{"compound": "Mn2Bi3 intermetallic", "space_group": "R-3c", "method": "r2SCAN with spin–orbit coupling", "orbital moments (spins along c, Bi) [μB]": 0.041, "orbital moments (spins along a, Bi) [μB]": 0.027}